Simulation summary

| Crystal | Space group | lab value | Functional | Formation enthalpy [eV atom⁻¹] |
|---|---|---|---|---|
| Li2MgZrO4 (lithium magnesium zirconium oxide) | #119 | - | r2SCAN meta-GGA | -2.9 |
| RhSiS | #14 | - | r2SCAN meta-GGA | -0.7 |
| Li2PtP | R-3m | - | r2SCAN meta-GGA | -0.8 |
| Hf2SnB3 (hafnium tin boride) | #187 | - | r2SCAN meta-GGA | -0.8 |
| KCO3 | #5 | - | r2SCAN meta-GGA | -1.5 |
| BaThN2 (barium thorium nitride) | #166 | - | r2SCAN meta-GGA | -1.4 |
| Au2BiP2 | C2/m | - | r²SCAN+rVV10 | -0.1 |
| Cu2ScS4 (copper scandium sulfide) | #164 | - | r2SCAN meta-GGA | -1.0 |
| Ra2SrF6 | I4/mmm | - | HSE06 hybrid DFT | -3.9 |
| Cs2PdP2 (cesium palladium phosphide) | #63 | - | r²SCAN+rVV10 | -0.4 |
| Li3Sb (lithium antimonide) | #225 | - | HSE06 hybrid DFT | -0.7 |
| L12 ScGa3 | - | - | r2SCAN meta-GGA | -0.5 |
| Hf3Mo3BAs2 | #189 | - | r2SCAN meta-GGA | -0.7 |
| TlTeO2F | #8 | - | r2SCAN meta-GGA | -1.3 |
| Pb2SiS4 | #72 | - | r2SCAN meta-GGA | -0.7 |
| AgPbO2 (silver lead oxide) | #12 | - | r2SCAN meta-GGA | -0.7 |
| AcNiSi3 (actinium nickel silicide) | #119 | - | DFT (PBEsol) | -0.5 |
| YGaTeO6 | #149 | - | r2SCAN meta-GGA | -2.2 |
| LaRh3Si2 (lanthanum rhodium silicide) | #191 | - | r2SCAN meta-GGA | -1.1 |
| HfSnS3 (hafnium tin sulfide) | #62 | - | r2SCAN meta-GGA | -1.3 |
| NaBa2As (sodium barium arsenide) | #166 | - | HSE06 hybrid DFT | -0.8 |
| Cu3Sb (copper antimonide) | #139 | Cu3Sb (phase not stated): formation enthalpy = -2.5 kcal/mol (298 K) | r2SCAN meta-GGA | 0.1 |
| In2TeSe4 | #87 | - | r²SCAN+rVV10 | -0.5 |
| SiHBr | #11 | - | r²SCAN+D4 | -0.3 |
| NaBiS2 (sodium bismuth sulfide) | #166 | - | r²SCAN+rVV10 | -0.9 |
| La2O2(C4O4) | C2/m | - | r²SCAN+rVV10 | -2.0 |
| Y2MgSi2 (yttrium magnesium silicide) | #127 | - | r2SCAN meta-GGA | -0.8 |
| SrMgSn3 | I4mm | - | r2SCAN meta-GGA | -0.3 |
| LaThSb2 (lanthanum thorium antimonide) | #166 | - | r²SCAN+rVV10 | -1.3 |
| Ta3Ru4Ir2B6 (tantalum ruthenium iridium boride) | #1 | - | r2SCAN meta-GGA | -0.5 |
| Cd2Br5(CN) | #8 | - | r²SCAN+rVV10 | -0.3 |
| LiBF4 | #141 | LiBF4 (P3121): formation enthalpy = -1838.4 kJ/mol (298 K) | r²SCAN+rVV10 | -3.2 |